DFT results

DFT (r2SCAN) gives AsN3O2Si4 (No. 1) (P1 ordering, 46% unlike pairs) a configurational energy relative to the ordered P1 structure containing 54% unlike pairs of 0.000 meV per atom. MN15 predicts that As2SSe3Sr (No. 1) (P1 ordering, 59% unlike pairs) (remark: doubtful: it includes the strain energy of another functional's geometry) has a configurational energy relative to the ordered P1 structure containing 54% unlike pairs of 33.71 meV per atom.